Simulation summary

* BaIn3Bi2 intermetallic (space group #12), (001) facet, film thickness 7.9 Å: r2SCAN+SOC (remark: doubtful) density of states N(E) averaged over approximately E_F ± 0.2 eV 0.406 states/eV per atom